First-principles data

| Formula | Symmetry | Case | Method | Remark | Surface formation energy [J/m²] |
|---|---|---|---|---|---|
| Sr₂CaGe₂N₂ | P2₁/m | (301̄) slab | DFT (r2SCAN) | - | 0.84 |
| SrRh₆Si₄ | P6̄m2 | (101̄2) slab | DFT (r2SCAN) | - | 1.99 |
| Tm₂Fe₁₇C₃ | R3̄m | (112̄0) slab | DFT (r2SCAN) | - | 2.21 |
| ThCr2Si2-type YIr₂Si₂ | - | (104) slab | DFT (r2SCAN) | - | 1.91 |
| Pm₄HgS₂ | Cmcm | (023) slab | r2SCAN+rVV10 | - | 1.08 |
| AgAlCl₄ | I4̄ | (100) slab | DFT (r2SCAN) | - | 0.09 |
| LaAgZnAs₂ | P3m1 | (0001) slab | r2SCAN+rVV10 | may be polar | 0.77 |
| Mg₂CdZnS₄ | I4̄2m | (103) slab | r2SCAN+rVV10 | - | 0.86 |
| PdSi₆₄ | P4̄3m | (111) slab | DFT (r2SCAN) | may be polar | 1.61 |
| Ge3SbTe6 | P21/m | (20-1) surface | r2SCAN+rVV10 | - | 0.25 |
| BiIn₃Te₂ | I4/mmm | (001) slab | r2SCAN+rVV10 | - | 0.45 |
| Pd₉ZnSb₂ | P4/mmm | (001) slab | DFT (r2SCAN) | - | 1.36 |
| CdInAsS | Pmn21 | (122) surface | DFT (r2SCAN) | - | 0.51 |
| MgZr8 | Cmcm | (331) surface | DFT (r2SCAN) | - | 1.66 |
| NaNi₄H₈ | C2/m | (001) slab, without spin polarization | DFT (r2SCAN) | - | 0.35 |
| T2-Mo₅SiB₂ | - | (211) slab | DFT (r2SCAN) | - | 2.96 |
| Cs₂Gd₄Cu₄S₉ | C2/m | (100) slab | DFT (r2SCAN) | - | 0.48 |
| TiTa4Nb4 | I4/mmm | (110) surface | DFT (r2SCAN) | - | 2.28 |
| MnNiAl₂ | P4/mmm | (103) slab | DFT (r2SCAN) | - | 1.80 |
| Sc₃Pt₂In₃ | P6̄2m | (101̄0) slab | DFT (r2SCAN) | - | 1.31 |
| O-phase Ti₂NbAl | - | (110) slab | DFT (r2SCAN) | - | 2.09 |
| rhombohedral La₂NiMnO₆ | R3̄ | (112̄0) slab | DFT (r2SCAN) | - | 1.32 |
| Zn₃TeSe₂ | Cc | (221̄) slab | DFT (r2SCAN) | - | 0.50 |
| RaZn₂O₃ | Immm | (015) slab | DFT (r2SCAN) | perhaps lowered by a distortion | 0.91 |
| CaThNb2O8 | C2 | (10-1) surface | DFT (r2SCAN) | - | 1.28 |
| Zr₅Al₃N | P6₃/mcm | (101̄1) slab | DFT (r2SCAN) | - | 1.90 |
| HfPt₃ | Pmmn | (021) slab | DFT (r2SCAN) | - | 2.06 |
| Zr3PbN | Cmcm | (010) surface | DFT (r2SCAN) | - | 1.41 |
| LiBa3Zr5Ta3O21 | Cmc21 | (001) surface | DFT (r2SCAN) | - | 1.12 |
| SrLa₂Te₄ | I4̄2d | (100) slab | DFT (r2SCAN) | may be polar | 0.64 |
| Zn₂Sn₂As₃P | C2 | (201̄) slab | r2SCAN+rVV10 | - | 0.84 |
| Bi₄Te₅S | Cm | (401̄) slab | r2SCAN+D4 | - | 0.30 |